1. Nb3In contact on CdZnTe2(110): r2SCAN interface energy per unit area 0.78 J/m2